Calculated properties

At the r²SCAN level, HfWSi in P-62m shows a shear elastic modulus of 101 GPa and a Young modulus of 262 GPa.

At the r²SCAN level, the (010) surface of Nb2O5 in Cmmm shows a surface energy per unit area of 0.8 J m⁻².